DFT results

## PtAg3 in Pm-3m, +1% uniaxial strain along [001]
MACE-MPA-0 (machine-learned potential) results
wavenumber of the lowest-lying optical phonon at the Brillouin zone centre (negative if imaginary): 96.56 1/cm

## AgCd₂AlTe₄ in I4̄2m
HSE06 results
a-axis lattice constant: 6.477 angstrom
unit-cell edge length c: 12.61 angstrom
crystallographic density Dx: 5.465 g cm⁻³
average distance from each atom to its closest neighbor: 2.707 angstrom
shortest Cd–neighbor distance in the first coordination shell: 2.836 angstrom
longest Cd–neighbour distance in the first coordination sphere: 2.836 angstrom